Computed values

DD-PBE0 on HSE06 geometries run on monoclinic hafnium oxide [P21/c, monoclinic], La substitutional on Hf paired with a Sn substitutional on Hf, charge 0, spin 1/2, about C1 symmetry, nucleus: Hf with 7 O at 2.03 to 2.21 Å, 2.18 Å from the atom with the most spin (remark: the isotropic part lacks core polarization) finished: isotropic ¹⁷⁷Hf hyperfine coupling a = -10.0 MHz, axial ¹⁷⁷Hf hyperfine coupling b (A∥ = a + 2b) = -0.53 MHz